First-principles data

| Crystal | Space group | System | Functional | Remark | Specific surface energy [J/m²] |
|---|---|---|---|---|---|
| tetragonal HfWO4(100) | I-4m2, #119 | 6.0 Å thick layer | vdW-DF-cx | doubtful: it includes the strain energy of another functional's geometry | 1.49 |